crystal; symmetry; method; remark; energy of formation [eV per atom]
tetragonal CdMg4Te5; I-4m2, no. 119; PET-OMAD-S (machine-learned potential); -; -0.74
BaCaCdS3; Cmcm; DFT (r2SCAN); -; -1.87
Au2Cd3; R-3m; r2SCAN+rVV10; -; -0.09
hexagonal Ag2Ti; P6/mmm, no. 191; RPA@r2SCAN; -; 0.12
tetragonal Al5Rh4Ti; P4/mmm, no. 123; DFT (PBEsol); -; -0.95
Sr2AuSb; Amm2; PET-OMat-S (machine-learned potential); -; -0.89
trigonal HfN3NbRu; P312, no. 149; DFT (r2SCAN); -; -0.84
Pb3SnTe4; Cmmm; PET-MAD-S 1.6 (machine-learned potential); -; -0.46
hexagonal CZn2; P63/mmc, no. 194; SevenNet-0 (machine-learned potential); -; 0.84
rhombohedral As2GaIn4Sb3; R3m, no. 160; N12; -; -0.09
Ni2Cu3; C2/m; hybrid DFT (HSE06); -; 0.11
InAg2Sb; Pmmm; hybrid DFT (HSE06); doubtful: it includes the strain energy of another functional's geometry; 0.15
monoclinic AcLuNa2Te4; P2/m, no. 10; r2SCAN+SOC; -; -1.55
Cd2ZnTe3; Cmc21; PET-OMat-S (machine-learned potential); -; -0.46
hexagonal AlMg3Y3Zn2; P-62m, no. 189; SCAN; -; -0.34
NbWGeC3; P3m1; PET-MAD-S 1.6 (machine-learned potential); -; 0.35
rhombohedral Al2Ga3N4Sb; R3m, no. 160; DFT-LDA; doubtful: it includes the strain energy of another functional's geometry; -0.90
CaCdHgF6; Imm2; SevenNet-l3i5 (machine-learned potential); -; -2.55
RbNaZnS2; C2/c; SevenNet-0 (machine-learned potential); -; -1.03
SnP3; Pmm2; PBEsol+D3(BJ); -; 0.01
monoclinic Ba2H2I2OS; Cm, no. 8; r2SCAN+rVV10; -; -1.86
hexagonal CsO4RbY2; P-6m2, no. 187; DFT (PBEsol); -; -2.76
tetragonal CuTi4Zn; P4/mmm, no. 123; DFT-LDA; doubtful: it includes the strain energy of another functional's geometry; -0.13
tetragonal Ge2MoSb2Zr; P4mm, no. 99; DFT (r2SCAN); -; -0.33
trigonal Ba3O2P2Se6; P-3m1, no. 164; MACE-MPA-0+D3(BJ) (machine-learned potential); -; -1.57
orthorhombic GeMo4Si7; Pmm2, no. 25; SCAN; doubtful: it includes the strain energy of another functional's geometry; -0.42
cubic CdH6IrLi; F-43m, no. 216; DFT (PBEsol); -; -0.26
trigonal C4HfMoSi2; P3m1, no. 156; DFT-LDA; -; 0.09
monoclinic Ga4In2S3Se2Te; Cm, no. 8; rVV10; -; -0.53
monoclinic PSbSe2Te; Cm, no. 8; rVV10; -; -0.04
cubic Al4N3P; P-43m, no. 215; PET-OMat-S (machine-learned potential); -; -0.97
tetragonal HfNiRh2; P4/mmm, no. 123; MACE-MPA-0 (machine-learned potential); -; -0.71